{"formula": "orthorhombic UMnB₄", "sg": "Pbam, #55", "xc": "r2SCAN", "partial DOS of U 6d states at EF per eV and U atom": 0.12, "partial DOS of U 5f states at EF per eV and U atom": 1.22, "partial DOS of Mn 3d states at EF per eV and Mn atom": 0.38, "partial DOS of B 2p states at EF per eV and B atom": 0.045}
{"formula": "orthorhombic Ta₆Mo₅Fe", "sg": "Immm, #71", "xc": "r2SCAN", "partial DOS of Ta 5d states at EF per eV and Ta atom": 0.32, "partial DOS of Mo 4d states at EF per eV and Mo atom": 0.57, "partial DOS of Fe 3d states at EF per eV and Fe atom": 0.83}
{"formula": "orthorhombic Y₄Pt₃Cu", "sg": "Pmm2, #25", "xc": "r2SCAN", "partial DOS of Y 4d states at EF per eV and Y atom": 0.82, "partial DOS of Pt 5d states at EF per eV and Pt atom": 0.12, "partial DOS of Cu 3d states at EF per eV and Cu atom": 0.059}
{"formula": "tetragonal Sc₄Ga₂O", "sg": "I4/mmm, #139", "xc": "r2SCAN", "partial DOS of Sc 3d states at EF per eV and Sc atom": 0.31, "partial DOS of Ga 4s states at EF per eV and Ga atom": 0.006, "partial DOS of Ga 4p states at EF per eV and Ga atom": 0.075, "partial DOS of O 2p states at EF per eV and O atom": 0.009}